AgRhF<sub>4</sub> in C2/c, No. 15 by r2SCAN → highest polar LO phonon frequency 582 cm^-1
CuC<sub>2</sub>N<sub>3</sub> in Cmcm, No. 63 by r2SCAN+rVV10 → frequency of the highest phonon mode 2397 cm^-1, average phonon frequency 613 cm^-1, Debye temperature θ<sub>D</sub> from the average phonon frequency 1176 K, max. phononic bandgap width 771 cm^-1, energy of zero-point lattice vibrations 114.0 meV atom⁻¹, specific heat c<sub>v</sub> at 298 K 0.758 J g⁻¹ K⁻¹
Na<sub>2</sub>BaSi<sub>2</sub>O<sub>6</sub> in P2<sub>1</sub>, No. 4 by r2SCAN → P<sub>s</sub> 4.9 μC/cm², upper bound on the polarization switching barrier 28.8 meV atom⁻¹, upper bound on the polar well depth 28.8 meV atom⁻¹, upper limit of the intrinsic coercive field 160 MV/cm, energy of the nonpolar reference structure relative to the polar phase 28.8 meV atom⁻¹
BiSbTe<sub>3</sub> in P2<sub>1</sub>/m, No. 11, n-type conduction by HSE06 with spin–orbit coupling → S at carrier concentration 1e+18 cm⁻³ and T = 600 K -95 μV/K, S at carrier concentration 1e+19 cm⁻³ and T = 600 K -257 μV/K, S at carrier concentration 1e+20 cm⁻³ and T = 600 K -164 μV/K, S at carrier concentration 1e+21 cm⁻³ and T = 600 K -36 μV/K